DFT results

r²SCAN+U shifted to the HSE06 gap predicts that Mn2O(PO4) (Pnma) has a refractive index at 589 nm (along a) of 2.15, a refractive index at 589 nm (along b) of 2.24 and a refractive index at 589 nm (along c) of 2.11. r²SCAN+U shifted to the HSE06 gap predicts that MnTi3V2(PO4)6 (R3) has a refractive index at 589 nm (across c) of 1.87 and a refractive index at 589 nm (along c) of 1.40. r²SCAN+rVV10 shifted to the HSE06 gap predicts that C13H16N2S (P-1) has a refractive index at 589 nm (at 36° from c) of 1.71, a refractive index at 589 nm (at 36° from a) of 1.74 and a refractive index at 589 nm (at 23° from b) of 1.93. r²SCAN+rVV10 shifted to the HSE06 gap gives Y6CoCl10 (P-1) a refractive index at 589 nm (at 29° from b) of 1.92, a refractive index at 589 nm (at 35° from a) of 2.22 and a refractive index at 589 nm (at 47° from c) of 2.36. r²SCAN+rVV10 shifted to the HSE06 gap gives K2TiPoS2 (Cmcm) a refractive index at 589 nm (along a) of 2.60, a refractive index at 589 nm (along b) of 4.52 and a refractive index at 589 nm (along c) of 3.02. r²SCAN shifted to the HSE06 gap gives Sn7GeO16 (Immm) a refractive index at 589 nm (along a) of 1.96, a refractive index at 589 nm (along b) of 1.95 and a refractive index at 589 nm (along c) of 2.03. r²SCAN+rVV10 shifted to the HSE06 gap gives Cs2HgI4 (cesium tetraiodomercurate) (P2_1/m) a refractive index at 589 nm (at 24° from c) of 2.03, a refractive index at 589 nm (at 45° from a) of 2.05 and a refractive index at 589 nm (along b) of 2.11. r²SCAN+rVV10 shifted to the HSE06 gap predicts that C8H6CrO3 (P21/c) has a refractive index at 589 nm (at 52° from a) of 1.87, a refractive index at 589 nm (at 21° from c) of 1.93 and a refractive index at 589 nm (along b) of 1.94. r²SCAN+rVV10 shifted to the HSE06 gap predicts that Cs5LiAs2 (P6_3/mmc) has a refractive index at 589 nm (across c) of 2.37 and a refractive index at 589 nm (along c) of 3.00. r²SCAN shifted to the HSE06 gap predicts that K2EuF6 (Immm) has a refractive index at 589 nm (along a) of 0.74, a refractive index at 589 nm (along b) of 1.83 and a refractive index at 589 nm (along c) of 2.57. r²SCAN+rVV10 shifted to the HSE06 gap gives BaSeS2 (C2/c) a refractive index at 589 nm (at 35° from c) of 2.28, a refractive index at 589 nm (along b) of 2.49 and a refractive index at 589 nm (at 45° from a) of 2.98. r²SCAN shifted to the HSE06 gap gives CsRhCdH6 (P312) a refractive index at 589 nm (across c) of 2.05 and a refractive index at 589 nm (along c) of 1.91. r²SCAN+U shifted to the HSE06 gap predicts that LaCo2PaO6 (R-3) has a refractive index at 589 nm (across c) of 2.04 and a refractive index at 589 nm (along c) of 1.99. r²SCAN+rVV10 shifted to the HSE06 gap gives K3Np2PuTe6 (C2/m) a refractive index at 589 nm (along b) of 2.27, a refractive index at 589 nm (at 4° from a) of 2.46 and a refractive index at 589 nm (nearly perpendicular to the ab plane) of 2.43. r²SCAN+rVV10 shifted to the HSE06 gap predicts that NaLi2NpBr8 (P-1) has a refractive index at 589 nm (at 19° from a) of 1.83, a refractive index at 589 nm (at 38° from c) of 2.02 and a refractive index at 589 nm (at 22° from b) of 2.33. r²SCAN shifted to the HSE06 gap predicts that SrPuO2Cl (P2_1/m) has a refractive index at 589 nm (at 54° from a) of 1.92, a refractive index at 589 nm (at 35° from c) of 2.00 and a refractive index at 589 nm (along b) of 2.17. r²SCAN+U shifted to the HSE06 gap predicts that Ca2FeVO6 (P2_1/c) has a refractive index at 589 nm (at 27° from a) of 2.70, a refractive index at 589 nm (at 62° from c) of 2.74 and a refractive index at 589 nm (along b) of 2.74. r²SCAN shifted to the HSE06 gap gives K2TiO2Se (C2/c) a refractive index at 589 nm (at 12° from a) of 1.92, a refractive index at 589 nm (at 12° from c) of 2.04 and a refractive index at 589 nm (along b) of 2.21. r²SCAN+rVV10 shifted to the HSE06 gap gives Rb2PmBiS4 (P2/m) a refractive index at 589 nm (nearly perpendicular to the ab plane) of 2.44, a refractive index at 589 nm (at 4° from a) of 2.68 and a refractive index at 589 nm (along b) of 2.70. r²SCAN+rVV10 shifted to the HSE06 gap gives Zn2P2Se6 (zinc phosphorus triselenide) (R-3) a refractive index at 589 nm (across c) of 3.25 and a refractive index at 589 nm (along c) of 2.62. r²SCAN+U shifted to the HSE06 gap predicts that KU(PO4)2 (R-3) has a refractive index at 589 nm (across c) of 1.76 and a refractive index at 589 nm (along c) of 1.79. r²SCAN+U+rVV10 shifted to the HSE06 gap gives Mn5VCl12 (C2/m) a refractive index at 589 nm (perpendicular to the ab plane) of 1.82, a refractive index at 589 nm (along b) of 1.88 and a refractive index at 589 nm (along a) of 1.88. r²SCAN+U shifted to the HSE06 gap predicts that Co2(SeO3)F2 (Pnma) has a refractive index at 589 nm (along a) of 1.84, a refractive index at 589 nm (along b) of 1.89 and a refractive index at 589 nm (along c) of 1.77. r²SCAN shifted to the HSE06 gap with spin–orbit coupling gives RaPb2BrF5 (P4/nmm) a refractive index at 589 nm (across c) of 1.99 and a refractive index at 589 nm (along c) of 1.93. r²SCAN+rVV10 shifted to the HSE06 gap gives C11H11NO3 (P-1) a refractive index at 589 nm (at 41° from b) of 1.52, a refractive index at 589 nm (at 41° from a) of 1.88 and a refractive index at 589 nm (at 25° from c) of 2.11. r²SCAN shifted to the HSE06 gap predicts that K2AgAuO4 (Amm2) has a refractive index at 589 nm (along a) of 2.34, a refractive index at 589 nm (along b) of 1.63 and a refractive index at 589 nm (along c) of 2.15. r²SCAN shifted to the HSE06 gap predicts that Y6CrO12 (R-3) has a refractive index at 589 nm (across c) of 2.89 and a refractive index at 589 nm (along c) of 2.61. r²SCAN+U+rVV10 shifted to the HSE06 gap predicts that K3MnIn3Br8 (R-3m) has a refractive index at 589 nm (across c) of 1.98 and a refractive index at 589 nm (along c) of 1.93. r²SCAN shifted to the HSE06 gap gives Ag2CuMgCl6 (P1) a refractive index at 589 nm (at 9° from c) of 2.47, a refractive index at 589 nm (at 50° from a) of 2.08 and a refractive index at 589 nm (at 34° from b) of 2.74. r²SCAN+rVV10 shifted to the HSE06 gap predicts that C28H28N2O8 (P-1) has a refractive index at 589 nm (at 28° from a) of 1.54, a refractive index at 589 nm (at 38° from c) of 1.84 and a refractive index at 589 nm (at 17° from b) of 1.96. r²SCAN+rVV10 shifted to the HSE06 gap predicts that C6H10CuN2O6S (P-1) has a refractive index at 589 nm (at 34° from b) of 1.55, a refractive index at 589 nm (at 33° from a) of 1.67 and a refractive index at 589 nm (at 28° from c) of 1.76. r²SCAN+rVV10 shifted to the HSE06 gap predicts that CaAg2PuCl8 (P2/m) has a refractive index at 589 nm (at 41° from c) of 1.10, a refractive index at 589 nm (along b) of 1.94 and a refractive index at 589 nm (at 38° from a) of 2.58.